Q: What does r2SCAN+U give for La2O11Ti4 (space group Cmmm, orthorhombic)?
A: The net magnetic moment is 0.0 μB/atom.

Task: estimate the r²SCAN result for Cr3F8 (space group Immm, orthorhombic).
Answer: net magnetic moment 0.0 μB/atom

Task: estimate the HSE06 result for HfO3Zn (space group R-3, rhombohedral).
Answer: net magnetic moment 0.0 μB/atom

Task: estimate the HSE06 result for CuLi2N (space group C2/m, monoclinic).
Answer: net magnetic moment 0.0 μB/atom

Task: estimate the PBE result for NaMn6Ge6 (space group P6/mmm).
Answer: net magnetic moment 1.0 μB/atom

Task: estimate the PBE result for CaGaLiNi3 (space group P6_3mc, hexagonal).
Answer: net magnetic moment 0.0 μB/atom

Q: What does PBE give for B6BeNa2 (space group P4/mmm, tetragonal)?
A: The net magnetic moment is 0.0 μB/atom.

Q: What does r²SCAN give for CaMn4Sn2 (space group P4_2/mnm, tetragonal)?
A: The net magnetic moment is 0.0 μB/atom.

Q: What does HSE06 give for wurtzite FLi?
A: The net magnetic moment is 0.0 μB/atom.

Q: What does r2SCAN+rVV10 give for I6LiRb2Sc (space group I4/m, tetragonal)?
A: The net magnetic moment is 0.0 μB/atom.

Task: estimate the r2SCAN+rVV10 result for BaGa2Te4 (space group P4/nbm, tetragonal).
Answer: net magnetic moment 0.0 μB/atom

Q: What does r²SCAN give for MnPd2 (space group Pnma, orthorhombic)?
A: The net magnetic moment is 0.0 μB/atom.